Relaxed structures from a DFT study of Te on P's site at the P core of the 90° Shockley partial in InP (F-43m)

They can include metastable forms and reference structures, such as a clean host or a free molecule. Learned potentials proposed many of the starting structures, and made any amorphous part.

The defect in the dipole's cell (In288P287Te, charge -1), relaxed in r2SCAN:
576
Lattice="20.4103 -20.5032 0.021 22.9027 20.5032 -0.0398 0 0 16.707" pbc="T T T"
P 11.412 -10.677 0.016
In 21.091 -9.831 0.004
P 21.139 -7.271 0.007
P 28.311 -7.266 0.011
In 30.721 -6.46 0.041
In 8.956 -6.365 0.011
In 23.547 -6.406 0.008
P 37.736 -3.949 -0.004
P 8.859 -3.811 0.012
P 23.684 -3.846 0.01
In 18.93 -2.997 0.002
In 26.088 -2.973 0.016
P 19.354 -0.462 -0.004
P 26.435 -0.423 0.005
In 8.188 0.409 0.032
P 22.064 2.984 -0.002
P 29.313 3.012 0.022
P 36.874 2.958 -0.018
In 17.375 3.893 -0.001
In 24.478 3.865 0.004
P 31.866 6.335 0.026
P 17.444 6.435 0.002
P 24.597 6.42 -0.003
In 34.288 7.239 -0.017
In 19.833 7.279 -0.005
In 27.015 7.276 0.002
P 12.651 9.797 -0.021
P 19.847 9.827 -0.007
P 27.054 9.834 -0.01
In 15.047 10.632 0.017
In 22.241 10.693 -0.015
In 29.476 10.684 -0.004
P 22.193 13.247 -0.027
P 29.447 13.247 -0.023
In 17.413 14.015 -0.015
In 24.594 14.107 -0.029
In 19.673 17.492 -0.033
P 30.813 -3.902 0.063
P 3.549 -0.439 0.064
In 28.81 0.507 0.065
In 31.829 3.741 0.094
P 15.019 13.179 0.055
In 33.22 -3.094 0.235
In 14.54 0.589 0.2
P 33.928 -0.624 0.879
In 12.051 0.596 1.466
P 36.004 -0.638 1.731
P 12.758 -3.723 1.929
In 12.678 -6.302 2.027
P 11.42 3.04 2.015
In 6.75 3.896 2.031
In 13.783 3.939 2.049
In 9.063 7.28 2.032
In 23.253 17.506 2.046
P 17.631 -17.508 2.081
In 20.039 -16.65 2.089
P 19.914 -14.095 2.09
P 27.08 -14.06 2.068
In 15.026 -13.274 2.091
In 22.32 -13.244 2.091
P 15.036 -10.693 2.09
P 22.289 -10.686 2.09
P 29.451 -10.681 2.081
In 31.867 -9.914 2.093
In 10.216 -9.761 2.107
In 17.464 -9.833 2.094
In 24.687 -9.823 2.093
P 31.864 -7.38 2.106
P 17.518 -7.266 2.102
P 24.725 -7.267 2.094
P 10.236 -7.175 2.098
In 19.944 -6.414 2.098
In 27.126 -6.425 2.095
P 20.091 -3.854 2.108
P 27.225 -3.866 2.095
P 5.236 -3.813 2.1
In 36.539 -3.144 2.078
In 22.512 -2.977 2.099
In 29.618 -3.031 2.11
In 7.656 -2.91 2.138
In 15.284 -2.936 2.062
P 29.981 -0.485 2.066
P 15.902 -0.449 2.12
P 22.864 -0.43 2.104
In 4.793 0.432 2.129
In 18.273 0.415 2.114
In 25.271 0.467 2.09
In 40.927 0.452 2.057
P 4.387 2.978 2.067
P 18.503 2.971 2.086
P 25.676 3.005 2.097
In 35.541 3.725 2.061
In 20.892 3.848 2.092
In 28.123 3.873 2.123
P 35.498 6.322 2.06
P 21.005 6.404 2.085
P 28.225 6.43 2.1
P 13.839 6.474 2.08
In 30.672 7.241 2.115
In 16.246 7.256 2.088
In 23.402 7.281 2.087
P 16.252 9.8 2.098
P 23.441 9.838 2.077
P 30.707 9.824 2.086
In 18.645 10.651 2.086
In 25.848 10.705 2.076
P 18.606 13.199 2.081
P 25.821 13.263 2.064
In 20.989 14.08 2.067
In 28.235 14.132 2.067
P 20.871 16.632 2.053
P 22.904 20.054 2.058
In 34.247 -6.551 2.196
P 33.019 2.881 2.226
P 7.248 -0.372 2.253
P 34.19 -4.017 2.359
In 32.32 0.413 2.593
P 12.319 -0.42 3.856
In 37.127 0.428 3.929
P 39.609 -0.434 4.045
In 11.65 -2.886 4.089
In 28.816 0.428 4.113
P 14.918 2.968 4.123
P 36.858 2.971 4.12
P 7.869 3.107 4.144
In 39.298 3.837 4.12
In 10.261 3.938 4.115
P 10.254 6.48 4.123
P 24.462 16.646 4.139
In 19.665 17.528 4.117
P 21.232 -17.518 4.18
In 23.629 -16.66 4.184
P 16.277 -14.105 4.173
P 23.507 -14.106 4.181
In 18.698 -13.251 4.177
In 25.901 -13.252 4.175
P 11.42 -10.674 4.188
P 18.679 -10.69 4.178
P 25.857 -10.699 4.179
In 28.254 -9.874 4.174
In 13.837 -9.771 4.17
In 21.093 -9.836 4.179
P 21.144 -7.276 4.181
P 28.255 -7.333 4.183
P 13.865 -7.187 4.151
In 30.669 -6.599 4.189
In 16.315 -6.372 4.187
In 23.549 -6.406 4.181
In 9.037 -6.231 4.189
P 30.643 -4.076 4.171
P 37.733 -3.912 4.175
P 16.431 -3.809 4.197
P 23.686 -3.85 4.182
P 9.074 -3.626 4.198
In 3.958 -2.989 4.183
In 18.897 -2.975 4.193
In 26.088 -2.981 4.181
P 3.568 -0.446 4.181
P 26.423 -0.433 4.172
In 1.17 0.436 4.163
In 14.714 0.395 4.198
In 21.742 0.439 4.223
P 22.068 2.987 4.184
P 29.34 2.956 4.201
In 17.308 3.819 4.166
In 24.479 3.872 4.182
P 17.41 6.376 4.174
P 24.605 6.431 4.176
P 31.872 6.358 4.225
In 19.804 7.24 4.173
In 34.304 7.242 4.152
In 12.655 7.28 4.173
In 27.019 7.308 4.18
P 12.649 9.817 4.179
P 19.837 9.793 4.169
P 27.077 9.871 4.166
In 15.062 10.598 4.197
In 22.23 10.674 4.167
In 29.502 10.745 4.162
P 15.05 13.133 4.233
P 22.191 13.229 4.156
P 29.515 13.323 4.151
In 17.414 14.038 4.169
In 24.589 14.094 4.152
P 19.327 -0.441 4.258
In 31.841 3.776 4.304
In 32.94 -3.137 4.426
In 8.363 0.59 4.384
P 32.245 -0.649 5.058
In 10.846 0.588 5.655
P 30.204 -0.632 5.985
P 36.179 -0.499 6.049
In 29.599 -3.126 6.247
In 36.533 -3.048 6.238
In 40.84 0.427 6.154
P 11.427 3.039 6.18
In 35.644 3.848 6.248
In 13.817 3.853 6.228
P 13.834 6.409 6.245
P 35.557 6.411 6.236
In 9.065 7.276 6.226
P 18.615 13.185 6.243
P 25.811 13.25 6.242
In 20.989 14.094 6.238
In 28.226 14.108 6.237
P 20.859 16.651 6.208
In 23.243 17.523 6.221
P 22.872 20.072 6.192
P 17.602 -17.521 6.255
In 20.019 -16.667 6.267
P 19.902 -14.107 6.269
P 27.08 -14.064 6.279
In 22.31 -13.254 6.271
In 15.076 -13.226 6.265
P 15.057 -10.658 6.254
P 22.28 -10.694 6.271
P 29.453 -10.68 6.266
In 31.86 -9.882 6.291
In 10.219 -9.756 6.272
In 17.485 -9.819 6.266
In 24.679 -9.83 6.265
P 17.538 -7.259 6.261
P 24.715 -7.275 6.271
P 31.855 -7.342 6.299
P 10.236 -7.172 6.274
In 34.256 -6.551 6.329
In 19.962 -6.409 6.27
In 27.117 -6.447 6.273
In 12.678 -6.301 6.264
P 20.113 -3.854 6.268
P 27.201 -3.892 6.273
P 5.216 -3.843 6.263
P 12.746 -3.718 6.272
In 22.536 -2.979 6.278
In 7.624 -2.919 6.266
In 15.251 -2.918 6.309
P 7.001 -0.432 6.32
P 22.941 -0.439 6.286
In 4.635 0.427 6.307
In 18.102 0.428 6.333
In 25.344 0.464 6.285
P 4.378 2.984 6.263
P 18.475 2.971 6.266
P 25.675 3.009 6.269
In 20.878 3.84 6.267
In 6.751 3.888 6.262
In 28.113 3.868 6.254
P 20.995 6.399 6.266
P 28.224 6.428 6.263
In 16.233 7.227 6.265
In 23.396 7.273 6.263
In 30.653 7.289 6.28
P 16.255 9.771 6.278
P 23.436 9.83 6.257
P 30.7 9.858 6.256
In 18.645 10.638 6.255
In 25.844 10.695 6.254
P 34.221 -4.012 6.4
P 15.646 -0.38 6.428
P 33.222 2.944 6.377
In 33.886 0.46 6.663
P 10.578 -0.436 8.031
In 37.404 0.427 8.084
In 29.133 0.444 8.226
P 13.902 -7.232 8.329
P 37.736 -3.948 8.297
In 11.277 -2.904 8.263
P 39.775 -0.451 8.285
P 26.646 -0.426 8.288
P 36.875 2.947 8.318
P 7.93 2.984 8.328
P 29.382 2.991 8.308
P 14.997 3.103 8.342
In 39.296 3.84 8.325
In 10.289 3.896 8.28
P 10.251 6.444 8.308
In 12.653 7.25 8.331
In 34.305 7.268 8.322
P 12.649 9.792 8.347
P 27.055 9.836 8.346
In 22.239 10.698 8.343
P 29.447 13.25 8.336
P 22.191 13.251 8.332
In 17.415 14.012 8.324
In 24.593 14.111 8.33
P 24.469 16.663 8.312
In 19.669 17.497 8.305
P 21.207 -17.525 8.364
In 23.603 -16.662 8.367
P 16.281 -14.099 8.358
P 23.505 -14.1 8.362
In 18.7 -13.246 8.362
In 25.888 -13.203 8.352
P 11.419 -10.654 8.364
P 18.68 -10.682 8.36
P 25.873 -10.653 8.356
In 13.85 -9.803 8.351
In 21.095 -9.828 8.361
In 28.277 -9.819 8.351
P 21.15 -7.266 8.364
P 28.309 -7.265 8.362
In 8.957 -6.364 8.368
In 16.343 -6.401 8.355
In 23.56 -6.399 8.365
In 30.713 -6.439 8.379
P 30.783 -3.877 8.368
P 8.86 -3.81 8.37
P 16.493 -3.847 8.353
P 23.716 -3.837 8.366
In 3.974 -2.975 8.358
In 18.939 -2.991 8.364
In 26.127 -2.958 8.365
P 19.365 -0.457 8.36
P 3.538 -0.439 8.422
In 1.107 0.423 8.366
In 8.19 0.408 8.392
In 21.77 0.437 8.358
P 22.067 2.987 8.357
In 31.854 3.822 8.391
In 17.371 3.898 8.358
In 24.482 3.867 8.357
P 17.44 6.439 8.361
P 24.598 6.422 8.354
P 31.875 6.393 8.355
In 19.829 7.283 8.354
In 27.016 7.278 8.354
P 19.845 9.831 8.354
In 15.056 10.595 8.363
In 29.476 10.688 8.356
P 15.038 13.133 8.388
In 33.2 -3.137 8.542
In 14.536 0.592 8.56
P 33.931 -0.671 8.994
In 12.049 0.597 9.824
P 35.973 -0.693 9.875
P 12.759 -3.722 10.284
P 17.6 -17.555 10.442
P 19.901 -14.112 10.449
P 27.08 -14.056 10.424
P 15.042 -10.696 10.446
P 22.29 -10.689 10.447
P 29.448 -10.673 10.437
In 12.679 -6.301 10.384
P 27.274 -3.848 10.45
In 36.558 -3.176 10.399
In 15.284 -2.934 10.417
P 30.083 -0.466 10.39
P 22.964 -0.429 10.436
In 25.412 0.444 10.386
P 4.388 2.978 10.427
P 11.419 3.04 10.372
P 18.503 2.977 10.443
P 25.709 2.995 10.43
In 28.159 3.844 10.424
In 35.519 3.758 10.394
In 6.749 3.899 10.389
In 13.782 3.94 10.406
In 20.893 3.854 10.446
P 35.5 6.346 10.398
P 21.004 6.409 10.442
P 28.243 6.407 10.432
P 13.839 6.474 10.439
In 9.061 7.287 10.389
In 16.245 7.26 10.45
In 23.403 7.284 10.441
P 23.439 9.841 10.433
P 30.71 9.82 10.442
In 18.638 10.664 10.442
In 25.849 10.704 10.433
P 18.592 13.212 10.436
P 25.818 13.263 10.421
In 20.976 14.093 10.421
In 28.233 14.13 10.426
P 20.848 16.639 10.404
In 23.23 17.513 10.398
P 22.838 20.051 10.397
In 20.002 -16.673 10.456
In 15.032 -13.28 10.452
In 22.306 -13.25 10.45
In 31.856 -9.889 10.45
In 10.218 -9.762 10.464
In 17.468 -9.834 10.452
In 24.689 -9.819 10.45
P 31.851 -7.351 10.456
P 17.527 -7.265 10.457
P 24.74 -7.261 10.45
P 10.237 -7.176 10.453
In 34.261 -6.607 10.519
In 19.954 -6.411 10.454
In 27.142 -6.408 10.452
P 5.232 -3.814 10.458
P 20.115 -3.849 10.462
In 22.542 -2.971 10.451
In 29.678 -3.015 10.474
In 7.652 -2.911 10.495
P 15.902 -0.446 10.475
In 4.786 0.431 10.487
In 18.272 0.421 10.469
In 40.805 0.377 10.489
P 33.01 2.946 10.498
In 30.684 7.236 10.473
P 16.249 9.802 10.463
P 34.233 -4.093 10.615
P 7.242 -0.373 10.609
In 32.436 0.455 10.735
P 12.318 -0.421 12.211
In 36.138 0.343 12.261
In 11.648 -2.887 12.443
P 39.424 -0.446 12.432
In 28.883 0.488 12.423
P 21.223 -17.53 12.533
In 23.619 -16.66 12.537
P 16.233 -14.199 12.528
P 23.511 -14.101 12.534
In 18.652 -13.3 12.532
In 25.905 -13.234 12.529
P 11.421 -10.683 12.543
P 18.666 -10.725 12.532
P 25.878 -10.675 12.534
In 21.08 -9.852 12.534
In 13.837 -9.777 12.523
In 28.276 -9.823 12.53
P 21.148 -7.287 12.535
P 28.31 -7.269 12.539
P 13.866 -7.191 12.504
In 30.721 -6.462 12.542
In 16.316 -6.374 12.539
In 23.555 -6.406 12.535
In 9.035 -6.237 12.544
P 30.813 -3.912 12.549
P 37.737 -3.888 12.532
P 16.437 -3.809 12.548
P 23.715 -3.847 12.536
In 3.943 -2.989 12.535
In 18.903 -2.973 12.538
In 26.127 -2.979 12.534
P 3.543 -0.447 12.528
P 26.5 -0.43 12.526
In 1.129 0.416 12.505
In 21.778 0.435 12.537
P 36.702 2.872 12.468
P 14.919 2.969 12.478
P 22.083 2.985 12.526
P 29.348 2.998 12.547
P 7.872 3.109 12.498
In 39.198 3.701 12.475
In 17.308 3.826 12.522
In 10.262 3.944 12.47
In 24.498 3.862 12.516
P 17.409 6.383 12.535
P 24.615 6.422 12.52
P 10.256 6.486 12.477
In 19.802 7.248 12.528
In 34.306 7.231 12.509
In 12.653 7.293 12.526
In 27.034 7.286 12.519
P 12.647 9.831 12.529
P 19.832 9.802 12.524
P 27.082 9.854 12.514
In 22.225 10.68 12.521
In 29.507 10.732 12.521
P 22.18 13.234 12.508
P 29.515 13.313 12.507
In 17.4 14.07 12.523
In 24.579 14.097 12.505
P 24.446 16.648 12.49
In 19.674 17.606 12.475
P 9.072 -3.631 12.552
P 19.353 -0.44 12.595
In 14.712 0.396 12.551
P 31.881 6.33 12.58
In 15.059 10.617 12.561
P 15.039 13.151 12.6
In 33.192 -2.998 12.663
P 33.58 -0.484 12.735
In 8.363 0.591 12.736
In 31.87 3.735 12.653
In 10.845 0.591 14.007
In 40.785 0.364 14.427
P 11.429 3.04 14.532
P 17.573 -17.565 14.605
In 19.984 -16.688 14.609
P 19.891 -14.123 14.619
P 27.084 -14.058 14.629
In 15.058 -13.256 14.608
In 22.298 -13.261 14.619
P 15.049 -10.681 14.604
P 22.28 -10.699 14.623
P 29.459 -10.665 14.617
In 31.862 -9.853 14.635
In 10.218 -9.77 14.628
In 17.475 -9.833 14.614
In 24.679 -9.828 14.616
P 17.533 -7.271 14.61
P 24.722 -7.272 14.626
P 31.861 -7.31 14.647
P 10.235 -7.182 14.628
In 19.956 -6.416 14.618
In 27.126 -6.435 14.629
In 12.676 -6.306 14.616
P 20.109 -3.86 14.614
P 27.227 -3.877 14.641
P 5.212 -3.845 14.611
P 12.746 -3.722 14.623
In 22.532 -2.984 14.617
In 36.571 -3.032 14.635
In 7.62 -2.919 14.616
P 36.359 -0.49 14.641
P 22.933 -0.443 14.62
In 4.629 0.426 14.647
In 25.33 0.471 14.604
P 4.38 2.985 14.61
P 18.481 2.969 14.613
P 25.676 3.01 14.619
In 20.885 3.836 14.609
In 35.581 3.815 14.606
In 6.752 3.893 14.612
In 13.819 3.856 14.58
In 28.113 3.869 14.625
P 13.835 6.413 14.594
P 21 6.396 14.612
P 28.227 6.426 14.618
P 35.536 6.384 14.603
In 16.231 7.241 14.624
In 9.067 7.289 14.576
In 23.402 7.267 14.608
In 30.668 7.254 14.644
P 16.249 9.787 14.644
P 23.437 9.825 14.604
P 30.704 9.832 14.614
In 18.639 10.65 14.61
In 25.846 10.687 14.601
P 18.6 13.197 14.598
P 25.809 13.244 14.589
In 20.977 14.1 14.592
In 28.222 14.106 14.587
P 20.844 16.648 14.563
In 23.227 17.523 14.576
P 22.854 20.067 14.553
In 34.252 -6.488 14.694
In 29.646 -3.163 14.654
In 15.251 -2.919 14.657
P 6.997 -0.432 14.667
Te 30.381 -0.435 14.655
In 18.112 0.425 14.668
P 34.229 -3.947 14.773
P 15.653 -0.382 14.775
P 33.173 2.874 14.776
In 33.943 0.395 15.118
P 10.578 -0.437 16.381
In 11.277 -2.905 16.613
In 37.492 0.452 16.634
In 10.29 3.898 16.63
P 21.209 -17.526 16.7
In 23.604 -16.662 16.711
P 16.279 -14.093 16.708
P 23.506 -14.101 16.708
In 18.699 -13.246 16.71
In 25.889 -13.203 16.702
P 18.676 -10.683 16.71
P 25.874 -10.653 16.707
In 13.841 -9.816 16.699
In 28.279 -9.82 16.705
P 13.897 -7.243 16.679
In 16.337 -6.408 16.703
P 16.486 -3.853 16.702
In 3.975 -2.976 16.707
P 39.847 -0.453 16.67
In 1.121 0.423 16.697
In 21.753 0.437 16.692
P 7.931 2.985 16.676
P 14.999 3.102 16.692
In 39.296 3.851 16.663
P 10.254 6.447 16.656
In 12.656 7.254 16.678
P 24.471 16.66 16.66
